At the r2SCAN meta-GGA level, half-Heusler AuMnSn shows a density of 9.64 g/cm3, a signed distance to the hull of all other phases (positive above) of -28 meV atom⁻¹, a cohesive energy of 3.56 eV atom⁻¹ and a total DOS at the Fermi energy of 0.28 per eV per atom.
At the r2SCAN meta-GGA level, B3 BeS shows a density of 2.36 g/cm3, a signed distance to the hull of all other phases (positive above) of -1222 meV atom⁻¹ and a cohesive energy of 4.60 eV atom⁻¹. Experimentally, it has a density of 2.36 g/cm³ (ZnS type) and a cohesive energy of 200 kcal/mol (four-coordinate structure).
According to r2SCAN meta-GGA, the (0001) facet of 2H-NaS2Ta (remark: may be polar) has a surface energy of 1.09 J m⁻².
At the r2SCAN meta-GGA level, monoclinic AsCs2LiO3 (P21/m) shows a bulk modulus B of 24 GPa.